Simulation summary

## Ge3Te4 in No. 166
r²SCAN+rVV10 results
bulk modulus B_0: 38 GPa

## Hf7CeO16 in No. 1
r²SCAN results
magnetization M: 0.00 Bohr magnetons per atom

## Cr2Ho2C3 in No. 12
r²SCAN results
G: 80 GPa
elastic modulus (E): 207 GPa

## low-temperature tetragonal NiLa2O4
r²SCAN+U, quasi-harmonic to first order results
mean linear thermal expansivity α (r2SCAN+U, T = 300 K): 9.2 10⁻⁶/K
mean linear thermal expansion coefficient from 300 to 1000 K calculated with r2SCAN+U: 10.32 10⁻⁶/K
average Grüneisen parameter at 300 K (r2SCAN+U): 1.42
(∂p/∂T)_V (300 K, r2SCAN+U): 3.62 MPa/K
measured: NiLa2O4 (Ruddlesden-Popper): linear thermal expansion coefficient = 13 10⁻⁶/K (oxygen excess, O4+delta)

## SnAc2Te in No. 141
r²SCAN+rVV10 results
mean atomic volume: 38.8 Å3/atom

## NiCoLa4 in No. 11
r²SCAN results
bulk modulus B_0: 40 GPa

## Sr4BiAsO in I4mm
r²SCAN+rVV10 results
r2SCAN-BTE κ_l ∥ a at 300 K: 2.08 W/mK
κ_lat,b (300 K, BTE, r2SCAN): 2.08 W/mK
lattice contribution to the c-axis thermal conductivity at 300 K from Boltzmann transport theory at the r2SCAN level: 1.53 W/mK
Λ at κ_cum/κ_L = 0.5 (r2SCAN phonon BTE, 300 K): 22.7 nm
r2SCAN-BTE orientationally averaged lattice thermal conductivity at 300 K in the isotopically pure limit: 1.90 W/mK
relative weight of four-phonon processes in the scattering of heat-conducting phonons at 300 K (r2SCAN Boltzmann transport): 10.7 %

## Cu4Zn3Ga2 in P4/mmm
r²SCAN results
mean atomic volume: 13.4 Å3/atom

## ZnMg2O3 in No. 71
r²SCAN results
E_form: -2.50 eV/atom

## La3YSc4O12 in Pm, (100) surface
r²SCAN results
surface energy per unit area: 1.38 J/m^2

## Ag2O3 (silver(III) oxide) in No. 43
HSE results
E_form: 0.28 eV/atom
measured: formation enthalpy = 33.9 kJ/mol (298 K)

## Zr4Rh2N in Fd-3m
r²SCAN results
root-mean-square band velocity at E_F: 1.55 10⁵ m/s
plasma frequency along the a axis: 1.95 eV
plasma frequency for light polarized along b: 1.95 eV
ω_p,c: 1.95 eV

## CaB2C6 in Cccm
r²SCAN+rVV10 results
E_form: -0.21 eV/atom

## NdSBr in No. 14
r²SCAN+rVV10 results
mass per unit volume: 5.06 g cm⁻³
signed distance to the hull of all other phases (positive above): -4 meV/atom
measured: density = 5.1 g/cm³ (monoclinic, X-ray density)

## antiperovskite Ca3GeN
r²SCAN results
E_form: -0.87 eV/atom

## AlPrGeH in No. 129
r²SCAN results
remark: 4f moments left out
magnetization M: 0.00 Bohr magnetons per atom